We ran DFT-PBEsol on rock-salt rubidium fluoride and found that its G_VRH is 14.46 GPa, its polycrystalline Young's modulus (Hill) is 37.20 GPa, its elastic modulus C11 is 59.85 GPa, its elastic modulus C12 is 13.62 GPa and its elastic modulus C44 is 10.46 GPa. Experimentally, it has a shear modulus of 12.7 GPa, a Young's modulus of 33.35 GPa (NaCl structure, polycrystal, 298 K, Voigt-Reuss-Hill average of single-crystal constants, from single-crystal elastic constants), a C11 of 55.09 GPa (NaCl type, single crystal, 300 K), a C12 of 13.95 GPa (NaCl structure, single crystal, 298 K, adiabatic, ultrasonic) and a C44 of 9.1 GPa (rock salt, single crystal).

When Cs2GeF6 (caesium hexafluorogermanate) (Fm-3m) is calculated with DFT-PBEsol, the G_VRH is 6.68 GPa, the polycrystalline Young's modulus (Hill) is 17.71 GPa, the elastic modulus C11 is 25.84 GPa, the elastic modulus C12 is 12.65 GPa and the elastic modulus C44 is 6.73 GPa.

We ran DFT-PBEsol on yttrium gallium nitride (YGaN2) (P3m1) and found that its G_VRH is 37.31 GPa, its polycrystalline Young's modulus (Hill) is 102.1 GPa, its elastic modulus C11 is 186.7 GPa, its elastic modulus C12 is 90.46 GPa and its elastic modulus C13 is 105.8 GPa.

We ran DFT-PBEsol on ordered Rb0.25K0.75Br (Pm-3m) and found that its G_VRH is 7.75 GPa, its polycrystalline Young's modulus (Hill) is 19.83 GPa, its maximum zone-centre vibrational frequency of the computational cell is 112.8 cm^-1, its mixing enthalpy with respect to Fm-3m KBr and Fm-3m RbBr is 5.665 meV per atom, its ν (Hill average) is 0.280 and its longitudinal sound velocity vl (polycrystalline) is 2.925 km s⁻¹.